- Ir4Sn7Pb (P-43m): HSE06 hybrid DFT computed bandgap 0.00 eV
- Ag<sub>3</sub>Cu (P6<sub>3</sub>/mmc): HSEsol+SOC computed bandgap 0.00 eV
- PtS<sub>3</sub>SeZr (Cm): revTPSS computed bandgap 0.36 eV
- CuInMg<sub>2</sub>Se<sub>4</sub> (I-42m): evGW@r2SCAN computed bandgap 1.75 eV
- CrGe<sub>4</sub>V<sub>3</sub>Zr<sub>4</sub> (C2/m), at 10 GPa: HSE06 hybrid DFT computed bandgap 0.00 eV
- LiTa<sub>2</sub> (P2<sub>1</sub>/m), at 15 GPa: HSE06 hybrid DFT computed bandgap 0.00 eV
- cubic AsB (F-43m), +3.6% shear strain between [110] and [001]: WC computed bandgap 0.91 eV; vs expt.: unstrained AsB (zincblende, F-43m): band gap = 1.82 eV
- SSe<sub>4</sub>Sr<sub>5</sub> (I4/mmm), at 3 GPa: AK13 computed bandgap 3.76 eV
- S<sub>5</sub>Te<sub>3</sub>Ti<sub>4</sub> (P3m1), +1.2% uniaxial strain along [11-20]: rVV10 computed bandgap 0.00 eV
- Cs2KNaOI2 (Immm): DD-RSH-CAM computed bandgap 4.55 eV
- N<sub>2</sub>SiZn (R-3m), +1.5% uniaxial strain along [0001], other dimensions held: HSE06 hybrid DFT computed bandgap 3.65 eV
- AlRuTi (Cmcm): HSE06 hybrid DFT computed bandgap 0.00 eV